Simulation summary

Within r2SCAN+rVV10, the reaction Ga-O + NH3 → Ga-NH2 + H-O of one molecule with one Ga-O bond in InGaZnO$_{4}$ (amorphous) (d(Ga–O) = 1.84 Å, chosen as typical, attacked GaO_4 site, leaving O coordinated by 2 Ga and 1 Zn (118°, 122° to the bond), molecule beside the bond, unreacted) (remark: a learned potential made the glass; other bonds change too) is found to have a Ga–O distance (attacked atom to leaving atom) of 1.84 Å, a r(Ga_attacked–N_molecule) of 3.35 Å, a N–H distance (N from the molecule, H the transferred atom) of 1.02 Å and a distance between the leaving-group oxygen and the transferring hydrogen of 2.30 Å.